First-principles data

At the DFT-HSE06 level, neutral V_Sb (site 2 of 2) in trigonal ordered AlP0.25As0.25Sb0.5 (space group P3m1, no. 156) (32-atom simulation cell) (remark: doubtful) shows a net spin moment of the cell of 0.500 μB and a largest spin moment on one atom of 0.041 μB.